Computed values

SiH2Cl2 adsorbed on bare amorphous InGaZnO4, coverage 0.86 per nm², intact / r²SCAN+rVV10 (remark: one small patch, and a learned potential made the glass; at best metastable, as a reacted form is lower in r2SCAN+rVV10) / distortion energy of the surface on adsorption 0.07 eV / adsorbate distortion energy 0.07 eV / E_int between the deformed adsorbate and surface -1.12 eV / dispersion component of the adsorption energy from the nonlocal correlation functional -0.31 eV / change in zero-point energy upon adsorption 0.02 eV / largest harmonic wavenumber of the adsorbed species 2351 1/cm
HBr adsorbate on the (110) face of fluorinated rutile TiO2, 5.2 terminal F/nm² and 5.2 bridging F/nm², molecularly adsorbed at 0.87 per nm² / r²SCAN+rVV10 (remark: the surface is metastable, as it has a lower form) / distortion energy of the surface on adsorption 0.01 eV / adsorbate distortion energy 0.00 eV / E_int between the deformed adsorbate and surface -0.23 eV / dispersion component of the adsorption energy from the nonlocal correlation functional -0.12 eV / change in zero-point energy upon adsorption 0.03 eV / largest harmonic wavenumber of the adsorbed species 2597 1/cm
MoCl5 on am-SiO2 with a surface OH concentration of 4.1×10¹⁴ cm⁻², molecularly adsorbed at 0.69 per nm² / r²SCAN+rVV10 (remark: one small patch, and a learned potential made the glass; the surface is metastable, as it has a lower form) / distortion energy of the surface on adsorption 0.33 eV / adsorbate distortion energy 0.52 eV / E_int between the deformed adsorbate and surface -1.88 eV / dispersion component of the adsorption energy from the nonlocal correlation functional -0.32 eV / change in zero-point energy upon adsorption 0.02 eV / largest harmonic wavenumber of the adsorbed species 409 1/cm
EtSH adsorbed on hydroxylated monoclinic HfO2(001), with 7.6 bridging OH per nm², coverage 0.95 per nm², intact / r²SCAN+rVV10 / distortion energy of the surface on adsorption 0.16 eV / adsorbate distortion energy 0.02 eV / E_int between the deformed adsorbate and surface -1.11 eV / dispersion component of the adsorption energy from the nonlocal correlation functional -0.34 eV
Si(OEt)4 adsorbed on bare bixbyite Y2O3(111), coverage 0.52 per nm², intact / r²SCAN+rVV10 / distortion energy of the surface on adsorption 0.71 eV / adsorbate distortion energy 3.72 eV / E_int between the deformed adsorbate and surface -7.43 eV / dispersion component of the adsorption energy from the nonlocal correlation functional -0.85 eV
HNEt2 adsorbed on Si0.5Ge0.5(100)-(2×1), with one H on each dimer atom, molecularly adsorbed at 0.82 per nm² / r²SCAN+rVV10 (remark: one random arrangement of the alloy) / distortion energy of the surface on adsorption 0.01 eV / adsorbate distortion energy 0.01 eV / E_int between the deformed adsorbate and surface -0.40 eV / dispersion component of the adsorption energy from the nonlocal correlation functional -0.28 eV
atomic F adsorbed on hydroxylated α-Al2O3(0001), with 15.3 bridging OH per nm², coverage 0.73 per nm² / r²SCAN+rVV10 (remark: at best metastable, as a reacted form is lower in r2SCAN+rVV10) / distortion energy of the surface on adsorption 0.28 eV / E_int between the deformed adsorbate and surface -1.66 eV / dispersion component of the adsorption energy from the nonlocal correlation functional -0.07 eV / change in zero-point energy upon adsorption 0.03 eV / largest harmonic wavenumber of the adsorbed species 276 1/cm
H2S adsorbed on 4H-SiC(0001), with one H on each top Si atom, coverage 1.02 per nm², intact / r²SCAN+rVV10 / distortion energy of the surface on adsorption 0.00 eV / adsorbate distortion energy 0.00 eV / E_int between the deformed adsorbate and surface -0.11 eV / dispersion component of the adsorption energy from the nonlocal correlation functional -0.09 eV / change in zero-point energy upon adsorption 0.02 eV / largest harmonic wavenumber of the adsorbed species 2705 1/cm
MeSH adsorbed on bare cubic TaN(100), distorted, molecularly adsorbed at 0.65 per nm² / r²SCAN+rVV10 (remark: the thin slab distorts; the surface is metastable, as it has a lower form) / distortion energy of the surface on adsorption 0.13 eV / adsorbate distortion energy 0.01 eV / E_int between the deformed adsorbate and surface -1.25 eV / dispersion component of the adsorption energy from the nonlocal correlation functional -0.32 eV / change in zero-point energy upon adsorption 0.04 eV / largest harmonic wavenumber of the adsorbed species 3139 1/cm
AlMe3 adsorbed on bare β-Ga2O3(010), molecularly adsorbed at 0.73 per nm² / r²SCAN+rVV10 (remark: partly dissociated, with a bond stretched by over 18%; the surface is metastable, as it has a lower form; at best metastable, as a reacted form is lower in r2SCAN+rVV10) / distortion energy of the surface on adsorption 1.20 eV / adsorbate distortion energy 2.48 eV / E_int between the deformed adsorbate and surface -6.40 eV / dispersion component of the adsorption energy from the nonlocal correlation functional -0.42 eV
NMe3 adsorbed on TiN(111), with a full layer of O in the places of the next N, and H on one O in three, coverage 1.08 per nm², intact / r²SCAN+rVV10 (remark: an idealized termination) / distortion energy of the surface on adsorption 1.53 eV / adsorbate distortion energy 0.09 eV / E_int between the deformed adsorbate and surface -2.76 eV / dispersion component of the adsorption energy from the nonlocal correlation functional -0.35 eV
GaMe3 adsorbed on bare W(110), coverage 0.88 per nm², intact / r²SCAN+rVV10 (remark: at best metastable, as a reacted form is lower in r2SCAN+rVV10) / distortion energy of the surface on adsorption 0.31 eV / adsorbate distortion energy 1.38 eV / E_int between the deformed adsorbate and surface -3.73 eV / dispersion component of the adsorption energy from the nonlocal correlation functional -0.59 eV
HfCl4/H(1 ML, fcc)/Ru(0001), molecularly adsorbed at 0.99 per nm² / r²SCAN+rVV10 / distortion energy of the surface on adsorption 0.00 eV / adsorbate distortion energy 0.00 eV / E_int between the deformed adsorbate and surface -0.50 eV / dispersion component of the adsorption energy from the nonlocal correlation functional -0.40 eV / change in zero-point energy upon adsorption 0.01 eV / largest harmonic wavenumber of the adsorbed species 399 1/cm
EtCOOH adsorbed on bare Ge(100), with buckled dimers (p(2×2)), coverage 0.78 per nm², intact / r²SCAN+rVV10 / distortion energy of the surface on adsorption 0.11 eV / adsorbate distortion energy 0.18 eV / E_int between the deformed adsorbate and surface -1.35 eV / dispersion component of the adsorption energy from the nonlocal correlation functional -0.25 eV
CF3COOH/hydroxylated m-ZrO2(-111), bridging OH density 4.5 nm⁻², molecularly adsorbed at 0.75 per nm² / r²SCAN+rVV10 (remark: at best metastable, as a reacted form is lower in r2SCAN+rVV10; a bond of the surface opens) / distortion energy of the surface on adsorption 1.67 eV / adsorbate distortion energy 1.92 eV / E_int between the deformed adsorbate and surface -5.16 eV / dispersion component of the adsorption energy from the nonlocal correlation functional -0.45 eV
AlMe2Cl adsorbed on amorphous Si2N2O with 1.7 NH2, 3.4 OH and 3.4 NH per nm², molecularly adsorbed at 0.85 per nm² / r²SCAN+rVV10 (remark: one small patch, and a learned potential made the glass; the surface is metastable, as it has a lower form) / distortion energy of the surface on adsorption 0.45 eV / adsorbate distortion energy 0.48 eV / E_int between the deformed adsorbate and surface -2.57 eV / dispersion component of the adsorption energy from the nonlocal correlation functional -0.36 eV
EtCOOH adsorbed on bare C54-TiSi2(001), coverage 0.64 per nm², intact / r²SCAN+rVV10 (remark: the thin slab distorts; the surface is metastable, as it has a lower form; a bond of the surface opens) / distortion energy of the surface on adsorption 0.21 eV / adsorbate distortion energy 3.78 eV / E_int between the deformed adsorbate and surface -6.20 eV / dispersion component of the adsorption energy from the nonlocal correlation functional -0.40 eV
SiH3(NiPr2) adsorbed on bare Cu(111), coverage 1.14 per nm², intact / r²SCAN+rVV10 (remark: at best metastable, as a reacted form is lower in r2SCAN+rVV10) / distortion energy of the surface on adsorption 0.06 eV / adsorbate distortion energy 1.29 eV / E_int between the deformed adsorbate and surface -2.54 eV / dispersion component of the adsorption energy from the nonlocal correlation functional -0.71 eV
acetylacetone (enol) adsorbed on Si(111), with one H on each top Si atom, coverage 0.87 per nm², intact / r²SCAN+rVV10 (remark: at best metastable, as a reacted form is lower in r2SCAN+rVV10) / distortion energy of the surface on adsorption 0.01 eV / adsorbate distortion energy 0.00 eV / E_int between the deformed adsorbate and surface -0.35 eV / dispersion component of the adsorption energy from the nonlocal correlation functional -0.27 eV
Ti(NMe2)4 adsorbed on Ir(111), with a quarter layer of O in fcc hollows (2×2), molecularly adsorbed at 0.98 per nm² / r²SCAN+rVV10 (remark: partly dissociated, with a bond stretched by over 18%) / distortion energy of the surface on adsorption 0.73 eV / adsorbate distortion energy 3.59 eV / E_int between the deformed adsorbate and surface -7.40 eV / dispersion component of the adsorption energy from the nonlocal correlation functional -1.48 eV
trifluoroacetylacetone (enol) adsorbed on bare RuAl(110), molecularly adsorbed at 1.00 per nm² / r²SCAN+rVV10 / distortion energy of the surface on adsorption 0.41 eV / adsorbate distortion energy 2.58 eV / E_int between the deformed adsorbate and surface -5.07 eV / dispersion component of the adsorption energy from the nonlocal correlation functional -0.69 eV
TiF4 adsorbed on β-Si3N4(0001) with 6.0 NH2 and 6.0 NH per nm², coverage 0.67 per nm², intact / r²SCAN+rVV10 / distortion energy of the surface on adsorption 0.47 eV / adsorbate distortion energy 1.14 eV / E_int between the deformed adsorbate and surface -2.87 eV / dispersion component of the adsorption energy from the nonlocal correlation functional -0.27 eV / change in zero-point energy upon adsorption 0.03 eV / largest harmonic wavenumber of the adsorbed species 760 1/cm
CF4 adsorbate on a clean MgO(100) substrate, molecularly adsorbed at 0.71 per nm² / r²SCAN+rVV10 / distortion energy of the surface on adsorption 0.00 eV / adsorbate distortion energy 0.00 eV / E_int between the deformed adsorbate and surface -0.28 eV / dispersion component of the adsorption energy from the nonlocal correlation functional -0.16 eV / change in zero-point energy upon adsorption 0.01 eV / largest harmonic wavenumber of the adsorbed species 1247 1/cm
SnCl4 on clean CoSi2(111) with a Si-Co-Si trilayer termination, molecularly adsorbed at 0.91 per nm² / r²SCAN+rVV10 (remark: partly dissociated, with a bond stretched by over 18%; at best metastable, as a reacted form is lower in r2SCAN+rVV10) / distortion energy of the surface on adsorption 0.36 eV / adsorbate distortion energy 3.11 eV / E_int between the deformed adsorbate and surface -5.30 eV / dispersion component of the adsorption energy from the nonlocal correlation functional -0.55 eV / change in zero-point energy upon adsorption -0.01 eV / largest harmonic wavenumber of the adsorbed species 376 1/cm
SiMe3(OH) adsorbed on bare NiSi(010), in the setting Pnma, whose b is the shortest axis, molecularly adsorbed at 0.89 per nm² / r²SCAN+rVV10 (remark: the thin slab distorts; the surface is metastable, as it has a lower form) / distortion energy of the surface on adsorption 0.06 eV / adsorbate distortion energy 0.23 eV / E_int between the deformed adsorbate and surface -1.64 eV / dispersion component of the adsorption energy from the nonlocal correlation functional -0.41 eV
WOCl4 adsorbed on bare Co(0001), coverage 1.19 per nm², intact / r²SCAN+rVV10 (remark: partly dissociated, with a bond stretched by over 18%; at best metastable, as a reacted form is lower in r2SCAN+rVV10) / distortion energy of the surface on adsorption 0.24 eV / adsorbate distortion energy 3.05 eV / E_int between the deformed adsorbate and surface -6.61 eV / dispersion component of the adsorption energy from the nonlocal correlation functional -0.81 eV / change in zero-point energy upon adsorption 0.00 eV / largest harmonic wavenumber of the adsorbed species 880 1/cm
EtOH adsorbed on a free sheet of graphene, molecularly adsorbed at 0.77 per nm² / r²SCAN+rVV10 / distortion energy of the surface on adsorption 0.00 eV / adsorbate distortion energy 0.00 eV / E_int between the deformed adsorbate and surface -0.29 eV / dispersion component of the adsorption energy from the nonlocal correlation functional -0.17 eV
SiH4 adsorbed on bare zinc-blende ZnS(110), coverage 0.82 per nm², intact / r²SCAN+rVV10 / distortion energy of the surface on adsorption 0.04 eV / adsorbate distortion energy 0.02 eV / E_int between the deformed adsorbate and surface -0.45 eV / dispersion component of the adsorption energy from the nonlocal correlation functional -0.16 eV / change in zero-point energy upon adsorption 0.05 eV / largest harmonic wavenumber of the adsorbed species 2262 1/cm